r2SCAN+D3(BJ) predicts that Sn2GeSe6 [C2/m] has a ΔEf of -0.3 eV per atom.
DFT-PBEsol gives ordered Cd₀.₇₅Zn₀.₁₂₅Hg₀.₁₂₅Se [P1] a ΔEf of -0.5 eV per atom.